Calculated properties

formula  symmetry  system  method  remark  result
ordered W0.5Mo0.5O2  Cmmm, orthorhombic  uniaxial strain ε = -1.5% along [001]  HSE06  -  DOS near E_F (about ±0.2 eV) 0.221 states/eV per atom
RhNb2Si2  P4/mbm, tetragonal  -  optB88-vdW  -  DOS near E_F (about ±0.2 eV) 0.661 states/eV per atom
Y4CNS2  P2/m, monoclinic  -  r2SCAN+SOC  -  DOS near E_F (about ±0.2 eV) 0.212 states/eV per atom
AgRhRu4  P-6m2, hexagonal  -  rev-vdW-DF2  -  DOS near E_F (about ±0.2 eV) 1.032 states/eV per atom
Ti2ZrSe6  P-3m1, trigonal  -3.6% uniaxial deformation along [1-100], cell otherwise fixed  LAK  -  DOS near E_F (about ±0.2 eV) 0.151 states/eV per atom
Pt2Co3  R-3m  -  HSE06  -  DOS near E_F (about ±0.2 eV) 0.517 states/eV per atom; near-E_F spin polarization -52.01 %; largest local spin magnetic moment μ_spin 2.316 Bohr magnetons
Rh2CdHg3  Cmmm  -  SCAN  -  DOS near E_F (about ±0.2 eV) 0.359 states/eV per atom
AlTiY  P4/nmm, tetragonal  -  r2SCAN  -  DOS near E_F (about ±0.2 eV) 1.074 states/eV per atom; intraband plasma frequency ω_p (isotropic average) 2.575 eV; ab-plane unscreened plasma frequency 2.644 eV; c-axis Drude plasma frequency 2.430 eV; bulk resistivity × MFP, directional mean 18.75 10⁻¹⁶ Ω m²; basal-plane ρλ 18.04 10⁻¹⁶ Ω m²
CuPdCaGe2  I-4m2, tetragonal  -  r2SCAN  -  DOS near E_F (about ±0.2 eV) 0.431 states/eV per atom; intraband plasma frequency ω_p (isotropic average) 5.712 eV; ab-plane unscreened plasma frequency 5.284 eV; c-axis Drude plasma frequency 6.483 eV; bulk resistivity × MFP, directional mean 11.61 10⁻¹⁶ Ω m²; basal-plane ρλ 12.62 10⁻¹⁶ Ω m²
AlNiAuTi  F-43m, cubic  -  r2SCAN+rVV10  -  DOS near E_F (about ±0.2 eV) 0.605 states/eV per atom; Fermi-surface average of v_F 4.024 10⁵ m/s
ZrHf2N  Cmmm, orthorhombic  -  WC  -  DOS near E_F (about ±0.2 eV) 0.453 states/eV per atom; Fermi-surface average of v_F 3.856 10⁵ m/s
AgCo2La  P4/mmm, tetragonal  -  SCAN+rVV10  doubtful: it relaxed to a cell whose proportions differ from the given one's by over 8%  DOS near E_F (about ±0.2 eV) 0.472 states/eV per atom; Fermi-surface average of v_F 5.435 10⁵ m/s; near-E_F spin polarization -0.35 %; largest local spin magnetic moment μ_spin 1.681 Bohr magnetons